DFT results

Calculations on the gas-phase dissociation Rh(iPr-amd)(C2H4) → Rh(iPr-amd) + C2H4 (iPr-amd: N,N'-diisopropylacetamidinato) with PBE0-D3(BJ)//ωB97X-D3(BJ) (remark: not checked against measurements; a ground state's spin is unsure) yield a bond dissociation energy at 0 K of 2.01 eV.
With HSE06 on r²SCAN geometries, we obtain for an O atom (bonded to 2 In and 2 Zn; 2.86 Å from the defect) at an O vacancy with one H 3.2 Å away (charge -1; as H on metal; the missing O was bonded to 1 In, 1 Ga and 1 Zn; the metals nearest to the vacant site are In at 1.7 Å, In at 2.0 Å, In at 2.3 Å, Zn at 2.3 Å and Zn at 3.7 Å) in amorphous In-Ga-Zn oxide (In:Ga:Zn = 5:1:6) (remark: such values missed their lab check; a learned potential made the glass; the structure isn't a minimum in HSE06; metals trap two of the electrons, and in HSE06 such forms are almost never as stable as charge +1) a quadrupole coupling C_Q of ¹⁷O of 4.75 MHz.
With r²SCAN molecular dynamics, we obtain for one impact of a neutral 35 eV Ar atom on CH3-functionalized amorphous SiO2 (4.1 Si-CH3 per nm²) (incident along the normal, on a line that passes 0.98 Å from H 1.2 Å above the top and 1.54 Å from H 1.4 Å above the top, slab at 0 K, depths below the host's highest atom, negative above it) (remark: one trajectory, not a mean; a learned potential made the glass) a distance from the projectile to its nearest atom (at 1 fs) of 2.96 Å, a distance from the projectile to its nearest atom (at 6 fs) of 2.36 Å, a distance from the projectile to its nearest atom (at 11 fs) of 1.87 Å, a distance from the projectile to its nearest atom (at 16.1 fs) of 1.75 Å, a distance from the projectile to its nearest atom (at 22.5 fs) of 1.95 Å and a distance from the projectile to its nearest atom (at 29 fs) of 1.90 Å.
With RPBE on rescaled PBEsol geometries, we obtain for H atom adsorption on the (110) surface of RuAl in Pm-3m (unreconstructed, with the step along [1-11], on the vicinal (5 4 -1) surface with terraces 10.9 Å wide, one H per 10.3 Å of step) (remark: the same calculation in r2SCAN+rVV10 missed its lab check; the binding is too near zero to tell its sign) a binding energy to the step (from its best terrace site to its best step site, positive if it gathers at steps) of -0.04 eV, a change in the step energy per length (on moving the H from the terrace to the step) of 3 meV/Å, a log10 of the ratio of its best step site's occupancy to its best terrace site's (dilute Boltzmann estimate at 25 °C) of -0.6, a log10 of the ratio of its best step site's occupancy to its best terrace site's (dilute Boltzmann estimate at 200 °C) of -0.4 and a log10 of the ratio of its best step site's occupancy to its best terrace site's (dilute Boltzmann estimate at 400 °C) of -0.3.
With RPBE, we obtain for Ni2Al3 in P-3m1 (D513 structure, in tension along [2-1-10], other stresses relaxed) (remark: not checked against measurements; in r2SCAN an instability sets in before the peak) an engineering tensile strain at the peak stress of 22.5 %.
Calculations on O2 on acac-precovered Rh(211) (1.7 acac/nm²) (1.78 nm² cell, acac: acetylacetonate) with rev-vdW-DF2 (remark: an adsorbed state may be short-lived) yield a shortest bond from adsorbate O to surface Rh of 1.93 Å and a O-O bond length within the adsorbate of 1.39 Å.
Calculations on the reaction of H2F3⁻(aq) with the low-k SiOCH model cluster Si(CH3)(OH)2-OSi(OH)3 that cleaves the Si–O bond (3 further explicit waters, etchant at 1 mol/L, associative path) with B3LYP-D4/C-PCM (remark: this method missed its lab check) yield a Gibbs energy rise at 25 °C (between the two points that set ωB97M-V's barrier) of 72.4 kJ/mol.
With r²SCAN+rVV10, we obtain for a gain peak (mostly the rock of CH3 bonded to O) in the infrared difference spectrum (after less before, reacting groups only, field normal to the surface, 20 cm-1 line width) of the step N-H* + SiPh(OMe)3 → N-SiPh(OMe)2* + MeOH on β-Si3N4(0001) with 6.0 NH2 and 6.0 NH per nm² (1.5 nm² cell) (remark: such values missed their lab check in r2SCAN+rVV10; the product may have lower forms) a harmonic wavenumber of 1200 cm-1.